Computed values

* CsLiSeO4 (F-43m, #216): DFT-PBEsol K0 36 GPa
* AgAlO2 (silver aluminium oxide) (I-42d, #122): SCAN calculated lowest direct bandgap 1.325 eV